DFT results

Calculations on the (100) surface of C7H6AgF3N4O3S (space group P21) (ending in CO over F, from the bulk band edges) with DFT-HSE06 yield an ionization potential of 5.78 eV.